Ni(PF3)3(ads) on the mixed Ni–Si termination of NiSi(010) (unit cell edges b < a < c) / rev-vdW-DF2 (remark: the surface itself rearranges) / shortest interfacial Ni–Si bond, adsorbate Ni to surface Si: 2.30 angstrom / nearest-neighbour distance from adsorbate Ni to surface Ni: 2.62 angstrom / max. Ni-P bond length (adsorbate): 2.12 angstrom / max. F-P bond length (adsorbate): 1.59 angstrom